We ran r2SCAN meta-GGA on CrMo2S4Se2 in R3m and found that its Curie–Weiss θ is -1420 K. When Al2BaMg2N4 in Cm is calculated with r2SCAN shifted to the HSE06 gap, the refractive index at 589 nm for light polarized along b is 2.22, the 589 nm refractive index for polarization 58° off the c-axis is 2.28 and the index of refraction at 589 nm along a principal axis tilted 13° from a is 2.30. We ran r2SCAN+rVV10 on Cl5DyLiTl in C2/c and found that its electron density-of-states effective mass is 3.4 m_0, its conduction-band effective DOS at room temperature is 1.6e+20 cm^-3, its energy separation to the next conduction band is 0.16 eV, its m_h is 1.4 m_0, its hole DOS mass m_dh is 2.1 m_0 and its N_v at room temperature is 7.4e+19 cm^-3. When CuIr2La2 in C2/c is calculated with r2SCAN meta-GGA, the bare intraband plasma frequency ħω_p is 2.84 eV, the smallest principal value of unscreened ħω_p is 2.50 eV, the lowest plasmon excitation energy is 12.28 eV, the solar absorptance of an opaque sample is 45 %, the visible light transmittance of a 10 nm film is 22 % and the bandwidth of hyperbolic dispersion is 0.00 eV. We ran r2SCAN meta-GGA on La2Cu3Zn4Al in P-4m2 and found that its mean La Bader volume is 22.5 Å³, its mean Cu Bader volume is 17.8 Å³, its mean Zn Bader volume is 18.5 Å³ and its mean Al Bader volume is 13.8 Å³. We ran r2SCAN shifted to the HSE06 gap on ILa3O8 in Cmcm and found that its index of refraction for a-polarized light (589 nm) is 2.03, its refractive index at 589 nm for light polarized along b is 2.02 and its index of refraction for c-polarized light (589 nm) is 2.03. We ran r2SCAN meta-GGA on Cs2O6PtTe in P-3m1 and found that its effective mass of electrons is 5.40 m_0. When AlGa4Zn7 in P-3m1 is calculated with r2SCAN meta-GGA, the Drude plasma energy ħΩ_p is 9.93 eV, the v_F,rms is 14.8 ×10⁵ m/s, the electrical resistivity times electron MFP is 7.72 ×10⁻¹⁶ Ω m², the smallest principal plasma frequency is 8.97 eV, the Drude plasma energy (maximum over directions) is 10.37 eV and the ρ_0λ along the best axis is 7.05 ×10⁻¹⁶ Ω m². We ran HSE06 hybrid DFT on orthorhombic perovskite F3FeNa and found that its calculated E_g^dir is 3.67 eV. We ran r2SCAN+U shifted to the HSE06 gap on CaFe3La2O9 in Pnma and found that its calculated energy difference ΔE (absorption onset minus band gap) is 0.11 eV, its E_onset (direct absorption, α = 10/μm) is 1.25 eV, its optical absorption coefficient for vertical transitions at a wavelength of 589 nm is 12 per μm and its ideal solar cell efficiency η (thickness L = 0.5 μm, direct absorption) is 24.2 %. When AlAu2Mg2 in P4/mbm is calculated with r2SCAN meta-GGA, the ρλ figure of merit along the worst transport axis is 11.7 ×10⁻¹⁶ Ω m². When GaVO4 in C2/m is calculated with r2SCAN meta-GGA, the electron effective mass along the b axis is 0.95 m_0 and the conduction-band effective mass along the bc-plane normal is 21 m_0. We ran r2SCAN+U+rVV10 on Cl6FrW in C2/c and found that its V_zz(Fr) is -5.67 ×10²¹ V/m², its electric field gradient asymmetry η at the francium nucleus is 0.05, its V_zz(W) is 28.7 ×10²¹ V/m² and its electric field gradient asymmetry η at the tungsten nucleus is 0.65. We ran r2SCAN meta-GGA on CoGeMgRu in F-43m and found that its magnetic moment per atom is 0.00 μB/atom. We ran r2SCAN+rVV10 on Cs2PaS6U in Fm-3m and found that its cell volume per atom is 28.8 Å^3/atom. We ran r2SCAN meta-GGA on the 99Ru Mössbauer spectrum of DyRuSi in Pnma and found that its Ru isomer shift relative to Ru metal is -0.23 mm/s, its signed quadrupole coupling constant (QCC) of Ru is 0.56 mm/s, its V_zz(Ru) is 7.19 ×10²¹ V/m² and its electric field gradient asymmetry η at the ruthenium nucleus is 0.15. We ran r2SCAN meta-GGA on Al7Pt4Sc3 in C2/m and found that its ε″ (interband, 3 eV) is 12 and its ε″ (interband, 5 eV) is 8.5. When Bi2CoO6Zn in R3 is calculated with r2SCAN+U, the mean Bader effective charge Q_B of Bi is 2.04 e, the mean Bader effective charge Q_B of Zn is 1.38 e, the mean Bader effective charge Q_B of Co is 1.54 e and the mean Bader effective charge Q_B of O is -1.16 e. When Ba2O12Ta3W in R-3m is calculated with r2SCAN+U shifted to the HSE06 gap, the calculated energy difference ΔE (absorption onset minus band gap) is 0.44 eV, the E_onset (direct absorption, α = 10/μm) is 4.08 eV, the optical absorption coefficient for vertical transitions at a wavelength of 589 nm is 0.53 per μm and the ideal solar cell efficiency η (thickness L = 0.5 μm, direct absorption) is 11.3 %. When CuLa2Pt2 in C2/m is calculated with r2SCAN meta-GGA, the ε″ (interband, 0.5 eV) is 74, the ε″ (interband, 0.75 eV) is 45, the ε″ (interband, 1 eV) is 31, the ε″ (interband, 1.25 eV) is 25, the ε″ (interband, 1.5 eV) is 21 and the ε″ (interband, 2 eV) is 14. When Cs2NaBP2 in C2/m is calculated with r2SCAN+rVV10, the electron effective mass at 6° from [10−1] is 0.37 m_0, the electron effective mass at 6° from [101] is 0.66 m_0 and the electron effective mass along the b axis is 0.96 m_0. When AgAlCu in P2_1/m is calculated with r2SCAN meta-GGA, the volume-normalized absorption cross section of a small nanosphere in water (400–700 nm) is 18 μm²/μm³ and the volume-normalized absorption cross section of a small nanosphere in water (700–1350 nm) is 3.4 μm²/μm³. When PdPt2Ag in R-3m is calculated with r2SCAN meta-GGA, the D(E_F) with spin-orbit interaction is 0.99 per eV per atom. When PSY in Pnma is calculated with HSE06 hybrid DFT, the calculated energy gap is 0.32 eV. We ran r2SCAN meta-GGA on GeVZr in I4/mmm and found that its nearest-neighbour V–Ge distance is 2.64 Å and its nearest-neighbour Zr–Ge distance is 2.75 Å. When Ag2VCl5 in Imm2 is calculated with r2SCAN+U+rVV10 shifted to the HSE06 gap, the refractive index extrapolated to infinite wavelength is 1.95, the clamped-ion dielectric permittivity ε(∞) is 3.81, the 589 nm refractive index is 2.05, the birefringence in the long-wavelength limit is 0.146, the double refraction for 589 nm light is 0.220 and the E_onset (direct absorption, α = 1/μm) is 2.39 eV. We ran r2SCAN+U on Gd5O12V2 in C2 and found that its Pugh ratio (K/G) is 2.18, its longitudinal acoustic velocity is 5.91 km/s, its transverse wave speed c_T is 3.15 km/s, its mean sound velocity v_m is 3.52 km/s, its Debye temperature is 443 K and its minimum lattice thermal conductivity is 1.2 W/(m K). We ran r2SCAN meta-GGA on Cu4InZn in F-43m and found that its mean Bader effective charge Q_B of Cu is -0.19 e, its mean Bader effective charge Q_B of Zn is 0.31 e and its mean Bader effective charge Q_B of In is 0.46 e. We ran r2SCAN meta-GGA on TaNbB2 in Amm2 and found that its wavelength of the reflectance dip is 400 nm and its dip reflectance is 41 %. When CaCu4Y in Imm2 is calculated with r2SCAN meta-GGA, the bandwidth of hyperbolic dispersion is 0.00 eV and the average interband dielectric loss factor ε″ over the 800–2500 nm band is 38. We ran r2SCAN+rVV10 shifted to the HSE06 gap on C12H8CuN2O4 in C2/c and found that its E_onset (direct absorption, α = 1/μm) is 4.03 eV, its calculated energy difference ΔE (absorption onset minus band gap) is 0.00 eV, its E_onset (direct absorption, α = 10/μm) is 4.96 eV, its optical absorption coefficient for vertical transitions at a wavelength of 589 nm is 0.00 per μm and its ideal solar cell efficiency η (thickness L = 0.5 μm, direct absorption) is 0.0 %. We ran r2SCAN meta-GGA on CuNO3 in R-3c and found that its dE_g/dP is -15.8 meV/GPa, its calculated volume deformation potential of the band gap a_V is 1.19 eV, its calculated direct band gap deformation potential ∂E_g,dir/∂ln V is 0.46 eV and its bulk modulus −V(∂P/∂V) is 75.8 GPa.